Simulation summary

At the hybrid DFT (HSE06) level, In-site Ga (GaIn) in rhombohedral La3Ir8In (R3m) (1/4 substitution) shows a substitutional energy of -0.07 eV.
According to DFT-LDA, Mg-site Ga (GaMg) (site 1 of 2) in HP-clinoenstatite MgSiO3 (1/12 substitution) (remark: doubtful: it includes the strain energy of another functional's geometry) has a substitutional energy of 5.25 eV.
According to DFT-LDA, Sn-site Ge (GeSn) in monoclinic Cu2HgSnSSe3 (Cm) (1/4 substitution) (remark: doubtful: it includes the strain energy of another functional's geometry) has a substitutional energy of 0.12 eV.
According to MACE-MPA-0 (machine-learned potential), Fe substituting for Ga (site 4 of 6) in Ga6N3As2Sb (Cm) (1 in 18) has a substitutional energy of 0.85 eV.
At the MS-PBEl level, Ge-site Sb (Sb_{Ge}) in trigonal Zr3TiVGe3 (P-31m) (1/12 substitution) (remark: doubtful: it includes the strain energy of another functional's geometry) shows a substitutional energy of 0.57 eV.
According to hybrid DFT (HSE06), W-site vanadium (site 3 of 3) in tetragonal W5Mo (P4/mmm) (1/20 substitution) (remark: doubtful: it includes the strain energy of another functional's geometry) has a substitutional energy of -0.53 eV.
According to SG4, Te-site Sb (SbTe) in triclinic Sn3S3Se2Te (P1) (1/4 substitution) (remark: doubtful: it includes the strain energy of another functional's geometry) has a substitutional energy of 0.53 eV.
At the DFT-LDA level, Te-site Cl (ClTe) (site 1 of 6) in monoclinic MgCd4HgTe6 (Cm) (1/18 substitution) (remark: doubtful: it includes the strain energy of another functional's geometry) shows a substitutional energy of 0.24 eV.